cotunnite-type strontium hydride by OFR2 -> E_form -0.62 eV per atom; vs lab value: formation enthalpy -42.2 kcal/mol (orthorhombic)